{"compound": "delafossite PtCoO2 (0001)/orthorhombic GeS (100)", "method": "r2SCAN+rVV10", "shortest nearest-neighbour distance across the interface [Å]": 2.29, "interface dipole (ID) [eV]": 1.51}
{"compound": "P6/mmm YB2(10-11) on F-43m BeSe(100)", "method": "r2SCAN+rVV10 with HSE06 band edges", "remark": "this method failed a lab check: a barrier's change between two metals on one substrate", "n-SBH [eV]": 1.71, "p-SBH [eV]": 1.63}
{"compound": "arsenic impurity on the Si site at the C49 TiSi2(021)/Si(110) interface", "system": "1.19×10¹⁴ per cm²", "method": "DFT-r2SCAN", "remark": "the contact is strongly strained; an idealized interface; this method failed its lab check", "energy change on moving the impurity from the main interface site to a substitutional site in the silicon interior [eV]": 1.12, "E(Si site, 5th atomic layer of Si) − E(main interface site) [eV]": 1.00, "energy for Si-site substitution in the third atomic layer of Si with respect to the main interfacial site [eV]": 0.79, "substitutional impurity energy in the first atomic plane of silicon, referenced to the principal interfacial site [eV]": 0.00, "ΔE (Si-substitutional, 4th atomic layer of C49-TiSi2, vs. main interface site) [eV]": 0.21, "energy difference between X_Si in bulk C49-TiSi2 and the impurity at the main interface site (bulk minus interface) [eV]": 0.94}
{"compound": "film of a-La0.8Al0.2O1.5 on GaN", "method": "r2SCAN with hybrid band edges", "remark": "a learned potential made the glass", "VBO (barrier for holes) [eV]": 0.501}
{"compound": "P63/mmc Zr(10-11) on Pnma LaLuO3(100)", "method": "r2SCAN+rVV10", "remark": "this method failed a lab check: work of separation", "work of interfacial separation [J/m^2]": 1.99}
{"compound": "tetragonal ZrS (001)/trigonal La2O2S (01-11)", "method": "r2SCAN+rVV10", "shortest nearest-neighbour distance across the interface [Å]": 2.06, "interface dipole (ID) [eV]": 0.46}
{"compound": "carbon replacing silicon at the interface between WSi2(110) and Si(111)", "system": "1.95×10¹⁴ per cm²", "method": "DFT-HSE06", "remark": "the contact is strongly strained; a lone dopant may differ; an idealized interface; the same calculation in r2SCAN failed its lab check", "energy change on moving the impurity from the main interface site to a substitutional site in the silicon interior [eV]": 1.07, "energy for Si-site substitution in the third atomic layer of Si with respect to the main interfacial site [eV]": 0.90, "E_rel (substitutional, Si atomic layer 2, main interface site = 0) [eV]": 0.00, "site energy when replacing silicon in the interior of WSi2, with the main interface site taken as zero [eV]": 3.09}
{"compound": "fcc Cu (111)/tetragonal PdS (110)", "method": "r2SCAN+rVV10", "shortest nearest-neighbour distance across the interface [Å]": 2.19, "interface dipole (ID) [eV]": -0.83}
{"compound": "Pd (111) on ThO2 (110) (fluorite structure)", "method": "r2SCAN+rVV10", "interlayer distance at the interface [Å]": 2.27}
{"compound": "W0.5Mo0.5Te2/MoTeS van der Waals heterostructure", "method": "r2SCAN+rVV10 with HSE06 band edges", "remark": "this method failed a lab check: barrier for holes", "VBM of MoTeS relative to W0.5Mo0.5Te2 [eV]": -1.166}
{"compound": "monolayer TiS3 on Ti(11-20)", "method": "r2SCAN+rVV10 with HSE06 band edges", "remark": "the sheet didn't stay whole; this method failed a lab check: a barrier's change between two contacts, against spectra", "n-SBH [eV]": -0.016, "p-SBH [eV]": 1.131}
{"compound": "YGa6 on Ge(001)", "method": "r2SCAN with HSE06 band edges", "remark": "this method failed its lab check", "n-SBH [eV]": 0.35, "p-SBH [eV]": 0.30}